Q: What does RPBE give for Cu(111) at −1% strain, 165 °C, 10000 Pa (remark: counted from water less hydrogen)?
A: The ΔE(O*) is 1.10 eV.

Task: estimate the DFT code (PBE) result for Pt3Ru/Rh(111) at 250 °C and 100 Pa (remark: counted from water less hydrogen).
Answer: ΔE(O*) 1.17 eV

Q: What does our DFT code (PBE) give for the Pt overlayer on Ru(0001) at a temperature of 25 °C and a pressure of 100 Pa (remark: counted from water less hydrogen)?
A: The ΔE(O*) is 1.87 eV.

Task: estimate the VASP (RPBE) result for Rh3Pt/Ru(0001) (ε = −2%, T = 320 °C, p = 10000 Pa) (remark: counted from water less hydrogen).
Answer: ΔE(O*) 0.97 eV

Q: What does VASP (RPBE) give for Ru3Pd/Ru(0001) (ε = −1%, T = 25 °C, p = 10 Pa) (remark: counted from water less hydrogen)?
A: The ΔE(O*) is -0.21 eV.

Q: What does our DFT code (PBE) give for Rh(111) (ε = +1.3%, T = 100 °C, p = 100 Pa) (remark: counted from water less hydrogen)?
A: The ΔE(O*) is 0.66 eV.

Q: What does our DFT code (PBE) give for Os(0001) (ε = +1%, T = 400 °C, p = 10000 Pa) (remark: counted from water less hydrogen)?
A: The ΔE(O*) is -0.13 eV.

Q: What does our DFT code (PBE) give for the Os/Re/Rh(111) surface (T = 190 °C, p = 10000 Pa) (remark: counted from water less hydrogen)?
A: The ΔE(O*) is -0.06 eV.